Computed values

## ordered La₂Se₂.₇₅S₀.₂₅ (Pm)
N12 results
excess enthalpy over a mechanical mixture of Pnma La₂S₃ and Pnma La₂Se₃: 2.461 meV/atom